Formula, Theory, Reuss bulk modulus at 300 K by a learned potential [GPa]
schiavinatoite (NbBO4), "PET-MAD, Reuss's bound at 300 K (on a structure that the potential relaxed and DFT didn't)", 244